{"formula": "AlZr3S", "sg": "Cmcm", "case": "neutral zirconium monovacancy (15-fold site), 30-atom supercell", "xc": "r2SCAN+SOC", "density of states within about 0.4 eV of the Fermi level [states/eV per atom]": 0.640}
{"formula": "Cu3Pt2", "sg": "C2/m", "case": "cobalt dopant on a platinum site, site fraction 1/12", "xc": "HSE03", "density of states within about 0.4 eV of the Fermi level [states/eV per atom]": 0.344, "spin polarisation near the Fermi level [%]": -2.13, "net spin moment of the cell [μB]": 2.842, "largest spin moment on one atom [μB]": 2.501}
{"formula": "BiSb2Te4", "sg": "R-3m", "case": "neutral bismuth monovacancy, 28-atom supercell", "xc": "r²SCAN", "density of states within about 0.4 eV of the Fermi level [states/eV per atom]": 0.229}
{"formula": "Ru3HfC", "sg": "Pm-3m", "case": "neutral antisite hafnium on the ruthenium sublattice, 40-atom supercell", "xc": "r2SCAN+SOC", "density of states within about 0.4 eV of the Fermi level [states/eV per atom]": 0.352}